Calculated properties

Task: estimate the r2SCAN+rVV10 result for the (001) surface plane of orthorhombic SrCaMgP$_{2}$ (strontium calcium magnesium phosphide) (Cmc2$_{1}$) (remark: may be polar).
Answer: specific surface energy 0.9 J/m2

Q: What does r2SCAN give for the (210) surface of CoF2 (P42/mnm) (remark: may be polar)?
A: The specific surface energy is 0.8 J/m2.

Task: estimate the r2SCAN+rVV10 result for the (011) surface of PdSe2I6 (P-1).
Answer: specific surface energy 0.2 J/m2

Q: What does r2SCAN+U give for the (11-20) surface plane of rhombohedral In$_{3}$CrF$_{6}$ (indium chromium fluoride) (R-3) (remark: perhaps lowered by a distortion)?
A: The specific surface energy is 0.2 J/m2.